Simulation summary

trigonal InAcTeO6 [P-31c, no. 163] was studied in r2SCAN, where its electric field gradient Vzz at Te equals 1.53 ×10²¹ V/m², its ηQ(Te) equals 0.00, its electric field gradient Vzz at O equals 10.1 ×10²¹ V/m², its ηQ(O) equals 0.54, its O quadrupolar coupling constant CQ (absolute value) equals 6.26 MHz and its frequency of the uppermost O NQR line equals 1.79 MHz.
rhombohedral Zn3CaBa2F12 [R-3m, no. 166] was studied in r2SCAN, where its electric field gradient Vzz at Ba equals -1.34 ×10²¹ V/m², its ηQ(Ba) equals 0.00, its Ba quadrupolar coupling constant CQ (absolute value) equals 7.64 MHz, its frequency of the uppermost Ba NQR line equals 3.82 MHz, its electric field gradient Vzz at Ca equals 4.27 ×10²¹ V/m² and its ηQ(Ca) equals 0.00.
Y2ZnSi3 [Imm2] was studied in r2SCAN, where its electric field gradient Vzz at Zn equals 0.97 ×10²¹ V/m², its ηQ(Zn) equals 0.41, its Zn quadrupolar coupling constant CQ (absolute value) equals 2.85 MHz and its frequency of the uppermost Zn NQR line equals 0.829 MHz.
tetragonal PtThSi [I41md, no. 109] was studied in r2SCAN, where its electric field gradient Vzz at Th equals -8.13 ×10²¹ V/m², its ηQ(Th) equals 0.45, its Th quadrupolar coupling constant CQ (absolute value) equals 611 MHz, its frequency of the uppermost Th NQR line equals 177 MHz, its electric field gradient Vzz at Si equals 0.80 ×10²¹ V/m² and its ηQ(Si) equals 0.76.